Simulation summary

Mn5PtAs2 [P4/nmm] / r2SCAN+rVV10 / net magnetic moment: 0.00 μB per atom
MgCoB2O5 [P-1] / r2SCAN+U / net magnetic moment: 0.00 μB per atom
Nd2TiVO6 [C2/m] / r2SCAN (remark: 4f moments left out) / net magnetic moment: 0.00 μB per atom
Sc4Si [Pbcm] / r2SCAN / net magnetic moment: 0.41 μB per atom
MgMo2O4 [I-4m2] / r2SCAN / net magnetic moment: 0.00 μB per atom
RbPbCl3 [P4/nmm] / r2SCAN+rVV10 / net magnetic moment: 0.00 μB per atom
Pd2Hg3 [I4/mmm] / r2SCAN+rVV10 / net magnetic moment: 0.00 μB per atom
GaTiSbO6 [P21212] / r2SCAN+rVV10 / net magnetic moment: 0.00 μB per atom
MnCo2CuInSi [P4/nmm] / r2SCAN (remark: the magnetic order is undecided) / net magnetic moment: 1.03 μB per atom
YCu3Ge2 [I4/mmm] / r2SCAN / net magnetic moment: 0.00 μB per atom
Gd3YHf3O11 [P1] / r2SCAN (remark: the magnetic order is undecided) / net magnetic moment: 0.39 μB per atom
In2CrTe6 [P21/c] / r2SCAN+rVV10 / net magnetic moment: 0.00 μB per atom